Calculated properties

- bare α-Al$_{2}$O$_{3}$(0001) treated so that O is replaced by 2 Cl (2.9 per nm²), recoil ejection of AlCl from the surface, kick along the outward normal to the group fragment of 1 Al and 1 Cl as a whole, which has 2 Al-O and 2 Al-Cl bonds to the surface and whose Al lies 1.64 Å below the highest atom, 1.37 nm² cell at 0 K: r2SCAN molecular dynamics (remark: not checked against measurements) estimated outward kinetic energy E$_{k}$ retained by AlCl$_{3}$ after ejection by a recoil of 11.55 eV 1.64 eV, estimated outward kinetic energy E$_{k}$ retained by AlCl$_{3}$ after ejection by a recoil of 14.44 eV 3.62 eV